Calculated properties

formula & system & method & remark & net Cu growth per cycle (100 °C) [atoms/nm²] & net Cu growth per cycle (200 °C) [atoms/nm²] & net Cu growth per cycle (300 °C) [atoms/nm²] \\
\hline
two-step thermal ALD of Cu on Cu(111), with a [CuI]3 dose followed by a Zn(C2H5)2 dose & doses: 10 Pa for 2 s then 100 Pa for 10 s, with 5 s purges & a mean-field microkinetic model on RPBE//rev-vdW-DF2 (worse than guessing on published processes) & this model missed its lab check; growth may be false or begin too cold, as the functionals may put it too far downhill; self-limited growth & 4.5 & 4.5 & 4.6 \\